Simulation summary

Within GGA-PBEsol, Li2YScSe3S in Pm is found to have a formation energy from the elements of -1.71 eV atom⁻¹.
TaTiVSi6 in Fmm2 was studied in PET-OMAD-S (machine-learned potential), where its lowest zone-centre optic mode frequency (negative when imaginary) equals 101.4 1/cm.
CoAl4 in I4/mmm was studied in GGA-PBEsol, where its phonon-limited in-plane resistivity ρab at 300 K equals 7.580 μΩ·cm, its ρc (phonon-limited, 300 K) equals 10.86 μΩ·cm, its dimensionless electron–phonon coupling λel-ph equals 0.329 and its average distance an electron travels between collisions at 300 K equals 12.60 nm.
Within r²SCAN, SrAgO2 in P4/mmm (+1.6% uniaxial strain along [001], other dimensions held) is found to have an average distance from each atom to its closest neighbor of 2.251 Å, a minimum first-shell distance around Sr of 2.706 Å and a longest Sr bond length in the first coordination shell of 2.706 Å.